First-principles data

formula & symmetry & case & functional & remark & result \\
\hline
amorphous HfO2 with 6.7 OH per nm² & - & C atom (bonded to 3 H and C; the lower in binding energy of 2 such) of intact adsorbed iPrOH, coverage 0.84 per nm² & PBEsol ΔSCF on r²SCAN+rVV10 geometries & not checked against measurements; one small patch, and a learned potential made the glass & core-level C 1s binding-energy shift (relative to C bonded to 3 H and C in gaseous iPrOH) -1.11 eV \\
pristine W(110) & - & C atom (in C4F3; bonded to F and C, and to 2 W of the surface) of reacted hexafluorobutadiene (split into 3 × F (on W) and C4F3 (on W)), at a coverage of 0.88/nm² & r²SCAN ΔSCF on r²SCAN+rVV10 geometries & not checked against measurements; other products may be lower & core-level C 1s binding-energy shift (relative to C bonded to 2 F and C in gaseous C4F6, after adding the adsorbate-free surface's work function) -5.89 eV; initial-state part of the C 1s shift (relative to C bonded to 2 F and C in gaseous C4F6, after adding the adsorbate-free surface's work function) -2.53 eV; final-state (screening) part of the C 1s shift (relative to C bonded to 2 F and C in gaseous C4F6, after adding the adsorbate-free surface's work function) -3.36 eV \\
Ru(0001) with 1 ML of H in fcc sites & - & C atom (in C11H24N3Zr, which has no bond to the surface; bonded to H, 2 C and Zr; one of 5 alike) of reacted ZrCp(NMe2)3 (turned into C11H24N3Zr (with H from the slab, with no bond to the surface)), at a coverage of 0.99/nm² & PBEsol ΔSCF on r²SCAN+rVV10 geometries & not checked against measurements; other products may be lower; the hole is probably overscreened in this small cell; a charge-transfer final state, so the main line may lie higher & core-level C 1s binding-energy shift (relative to C bonded to H, 2 C and Zr in gaseous ZrCp(NMe2)3, after adding the adsorbate-free surface's work function) 0.77 eV \\
β-Si$_3$N$_4$ (0001) facet functionalized with NH$_2$ at 6.0/nm² and NH at 6.0/nm² & - & C atom (in C7H9Ru; bonded to 3 H and C) of the adsorbed product of the step N-H* + Ru(EtCp)2 → N-Ru(EtCp)* + EtCpH, at a coverage of 0.67/nm² & r²SCAN ΔSCF on r²SCAN+rVV10 geometries & not checked against measurements; the product may have lower forms & core-level C 1s binding-energy shift (relative to C bonded to 3 H and C in gaseous Ru(EtCp)2) -1.25 eV; initial-state part of the C 1s shift (relative to C bonded to 3 H and C in gaseous Ru(EtCp)2) -0.42 eV; final-state (screening) part of the C 1s shift (relative to C bonded to 3 H and C in gaseous Ru(EtCp)2) -0.83 eV \\
α-cristobalite SiO$_2$(101) surface with 4.9 single silanol groups per nm² & - & C atom (in C7H19HfN2O; bonded to 3 H and N; 3.1 Å above the adsorbate-free surface's top heavy atom) of the adsorbed product of the step O-Hf(NEtMe)3* + MeOH → O-Hf(NEtMe)2(OMe)* + HNEtMe (earlier: Hf(NEtMe)4 binds at O-H and loses NEtMe as HNEtMe), at a coverage of 0.61/nm² & r²SCAN ΔSCF on r²SCAN+rVV10 geometries & not checked against measurements; the product may have lower forms & core-level C 1s binding-energy shift (relative to C bonded to 3 H and N in gaseous Hf(NEtMe)4) 0.36 eV; initial-state part of the C 1s shift (relative to C bonded to 3 H and N in gaseous Hf(NEtMe)4) 0.72 eV; final-state (screening) part of the C 1s shift (relative to C bonded to 3 H and N in gaseous Hf(NEtMe)4) -0.36 eV \\
diamond (carbon) & - & Mg on a lattice site next to a H interstitial defect, charge -1, atom: C with 3 C at 1.46 to 1.53 Å and 1 Mg at 1.78 Å, 1.8 Å from the defect & HSE06 ΔSCF on r²SCAN geometries & such values missed their lab check & core-level C 1s binding-energy shift (relative to the perfect crystal) -3.97 eV \\
pristine Ir(111) & - & C atom (in C14H17Ru; bonded to H and C, and to 2 Ir of the surface) of reacted Ru(EtCp)2 (split into C14H17Ru (on Ir) and H (on Ir)), at a coverage of 0.98/nm² & RPBE ΔSCF on r²SCAN+rVV10 geometries & not checked against measurements; other products may be lower & core-level C 1s binding-energy shift (relative to C bonded to H, 2 C and Ru in gaseous Ru(EtCp)2, 1.43, 1.43 and 2.18 Å from its heavy neighbours, after adding the adsorbate-free surface's work function) -0.62 eV \\
HfZrO$_4$ (HZO) & Pc, #7 & C incorporated on the O sublattice next to N incorporated on the O sublattice, polar orthorhombic phase, Hf and Zr in alternate (001) planes, charge +3, on the O site with 2 Hf at 2.04 to 2.13 Å and 1 Zr at 2.17 Å and the O site with 2 Hf at 2.13 to 2.25 Å and 2 Zr at 2.13 to 2.26 Å, atom: C with 1 N at 1.31 Å, 1 O at 1.38 Å, 2 Hf at 2.32 to 2.57 Å and 1 Zr at 2.50 Å, part of the defect & HSE06 ΔSCF on r²SCAN geometries & such values missed their lab check & core-level C 1s binding-energy shift (relative to C on O's site at charge -2) 7.86 eV \\
bare Mo(110) & - & C atom (bonded to H, 2 C and Ru; one of 3 alike) of intact adsorbed (2,4-dimethylpentadienyl)(ethylcyclopentadienyl)ruthenium, coverage 0.89 per nm² & PBEsol ΔSCF on r²SCAN+rVV10 geometries & not checked against measurements; partly dissociated, with a bond stretched by over 18% & core-level C 1s binding-energy shift (relative to C bonded to H, 2 C and Ru in gaseous Ru(EtCp)(dmpd), 1.43, 1.43 and 2.22 Å from its heavy neighbours, after adding the adsorbate-free surface's work function) -0.84 eV \\
NiSi(010) (clean surface, Pnma indexing, b = shortest axis) & - & C atom (in CH3Ga; bonded to 3 H and Ga) of reacted GaMe3 (split into CH3Ga (on Ni and Si) and 2 × CH3 (on Si)), at a coverage of 0.89/nm² & PBEsol ΔSCF on r²SCAN+rVV10 geometries & not checked against measurements; the thin slab distorts; the surface is metastable, as it has a lower form; other products may be lower & core-level C 1s binding-energy shift (relative to C bonded to 3 H and Ga in gaseous GaMe3, after adding the adsorbate-free surface's work function) -1.32 eV \\
bare, unpassivated amorphous InGaZnO$_4$ & - & C atom (in C4H10Al; bonded to 2 H, C and Al; C-C 1.54 Å, C-Al 1.99 Å) of reacted AlEt3 (split into C4H10Al (on O) and C2H5 (on Ga)), at a coverage of 0.86/nm² & PBEsol ΔSCF on r²SCAN+rVV10 geometries & not checked against measurements; one small patch, and a learned potential made the glass; other products may be lower & core-level C 1s binding-energy shift (relative to C bonded to 2 H, C and Al in gaseous AlEt3) -0.52 eV \\
pristine RuAl(110) & - & C atom (bonded to 2 H, C and Al, and to Ru of the surface; C-C 1.53 Å, C-Al 2.20 Å, C-surface Ru 2.32 Å) of intact adsorbed AlEt3, at a coverage of 1.00/nm² & r²SCAN ΔSCF on r²SCAN+rVV10 geometries & not checked against measurements & core-level C 1s binding-energy shift (relative to C bonded to 2 H, C and Al in gaseous AlEt3, after adding the adsorbate-free surface's work function) -0.56 eV; initial-state part of the C 1s shift (relative to C bonded to 2 H, C and Al in gaseous AlEt3, after adding the adsorbate-free surface's work function) 2.12 eV; final-state (screening) part of the C 1s shift (relative to C bonded to 2 H, C and Al in gaseous AlEt3, after adding the adsorbate-free surface's work function) -2.68 eV \\
4H-silicon carbide & - & S incorporated on the Si sublattice, 4H polytype, charge +2, on the Si site with 4 C at 1.88 to 1.89 Å, atom: C with 1 S at 1.80 Å and 3 Si at 1.95 to 1.96 Å, 1.8 Å from the defect & HSE06 ΔSCF on r²SCAN geometries & such values missed their lab check & core-level C 1s binding-energy shift (relative to the same site in the perfect crystal) 2.38 eV; core-level C 1s binding-energy shift (relative to the mean over C's sites in the perfect crystal) 2.35 eV \\
distorted, bare (100) slab of cubic TaN & - & C atom (bonded to 2 O and C, and to N of the surface) of intact adsorbed acetic acid, at a coverage of 0.65/nm² & RPBE ΔSCF on r²SCAN+rVV10 geometries & not checked against measurements; the thin slab distorts; the surface is metastable, as it has a lower form; the slab is probably too thin, so it may be 0.4 eV off; at best metastable, as a reacted form is lower & core-level C 1s binding-energy shift (relative to C bonded to 2 O and C in gaseous AcOH, after adding the adsorbate-free surface's work function) -3.04 eV \\
pristine Rh(111) & - & C atom (in C2H5; bonded to 3 H and C; one of 2 alike) of reacted GaEt3 (split into C2H5Ga (on Rh) and 2 × C2H5 (on Rh)), at a coverage of 1.01/nm² & RPBE ΔSCF on r²SCAN+rVV10 geometries & not checked against measurements; other products may be lower & core-level C 1s binding-energy shift (relative to C bonded to 3 H and C in gaseous GaEt3, after adding the adsorbate-free surface's work function) -1.03 eV \\
hydroxylated anatase TiO2(001), with 4.7 terminal OH per nm² & - & C atom (in C9H21O3Ti; bonded to H, O and 2 C; one of 3 alike) of the adsorbed product of the step O-H* + Ti(OiPr)4 → O-Ti(OiPr)3* + iPrOH, coverage 0.78 per nm² & HSE06 ΔSCF on r²SCAN+rVV10 geometries & not checked against measurements; the real surface's full reconstruction is left out; the product may have lower forms & core-level C 1s binding-energy shift (relative to C bonded to H, O and 2 C in gaseous Ti(OiPr)4) -0.59 eV \\